Calculated properties

We ran hybrid DFT (HSE06) on Bi1 F6 Mo1 (R-3) and found that its magnetization M is 0.4 μ_B/atom.

When Al1 Mn1 (Pmma) is calculated with vdW-DF-cx, the magnetization M is 1.1 μ_B/atom.

When ZnSnAsSb (I212121) is calculated with DFT (r2SCAN), the cell parameter a is 6.084 Å, the cell parameter along the b axis is 6.095 Å, the c-axis lattice parameter is 12.24 Å, the ρ is 5.571 g/cm3, the mean nearest-neighbour (NN) spacing is 2.570 Å and the mean separation ⟨d⟩ between tin and its 4 closest neighbors is 2.733 Å.

We ran DFT (r2SCAN) on La4 Ni3 Pt1 (Pmm2) and found that its volume is 23 Å^3/atom.

We ran hybrid DFT (HSE06) on LiTl2GaF6 (P-3m1) and found that its cell parameter a is 6.036 Å and its c-axis lattice parameter is 5.084 Å.

When Pd2 Sc1 Y1(1 1 0) (Fm-3m) (thickness t = 7.1 Å) is calculated with DFT (r2SCAN), the near-Fermi-level density of states (DOS, window half-width ≈ 0.2 eV) is 0.651 states/eV per atom.

We ran DFT (r2SCAN) on the (110) surface of Rb2TcBr2I4 (C2/m) (12.3 Å film) and found that its mean nearest-neighbour (NN) spacing is 2.839 Å, its height difference between the highest and lowest nuclei in the film is 9.764 Å and its minimum interatomic distance is 2.485 Å.

We ran AM05 on Hf3 Ni2 Si4 (C2/m) (remark: doubtful: it includes the strain energy of another functional's geometry) and found that its ΔHf is -0.9 eV atom⁻¹.

When the Cu_i[0] defect in Ac1 Bi1 K2 Se4 (P2/m) (cell size N_atoms = 32) is calculated with DFT (r2SCAN), the theoretical maximum bandgap in the neighbourhood of the Fermi energy is 1.925 eV and the theoretical HOMO-LUMO energy gap ΔEHL is 0.000 eV.

When a (110) film of LaAgCu (about 8 Å thick (on the ordered crystal's own axes), with Sc for the outermost La) is calculated with DFT-PBEsol, the near-Fermi-level density of states (DOS, window half-width ≈ 0.2 eV) is 0.808 states/eV per atom.

When the Cu_Ag defect in Ag2 Al3 Sr1 (P6/mmm) (1 in every 12 substituted) is calculated with DFT (r2SCAN), the cell parameter a is 5.619 Å, the c-axis lattice parameter is 4.389 Å, the mean dopant–neighbour distance over the 6 closest atoms is 2.655 Å and the volumetric strain based on volume per atom is -0.904 %.

We ran r²SCAN+SOC on S2 Te1 Zn3(1 0 0) (Imm2) (thickness t = 9.9 Å) and found that its E_vac − E_VBM is 5.9 eV.